DFT results

Task: estimate the DFT-PBEsol result for V_Sn× in SnSi5C6 in P3m1, #156 (48-site supercell) (remark: doubtful: the moment doesn't fit the electron count, so bands are partly filled on this k-mesh).
Answer: calculated gap between the highest occupied and lowest unoccupied levels 0.000 eV

Q: What does DFT-PBEsol give for V_Mo× (next to 4 S and 2 Se) in ordered W0.25Mo0.75S1.25Se0.75 in Pm, #6 (24-site supercell)?
A: The calculated gap between the highest occupied and lowest unoccupied levels is 0.065 eV.